Simulation summary

crystal, symmetry, functional, result
Ag2ScInS4, No. 82, hybrid DFT (HSE06), calculated least direct gap 2.69 eV; calculated band gap with spin-orbit coupling 2.59 eV
CsAuPaS3, Cmcm, hybrid DFT (HSE06), calculated least direct gap 2.33 eV